First-principles data

According to rev-vdW-DF2, cyclopentadienyltris(dimethylamino)zirconium adsorbed on the pristine W(110) surface (intact molecule, surface coverage 0.88 nm^-2) (remark: partly dissociated, with a bond stretched by over 18%) has a length of the shortest adsorbate-to-surface Zr-W bond of 2.96 Å.